With ωB97X-D3(BJ), we obtain for gaseous TaF4(OiPr)⁻ (doublet, anion of: tetrafluoro(isopropoxo)tantalum) a maximum bond angle θ(F-Ta-O) of 116 °.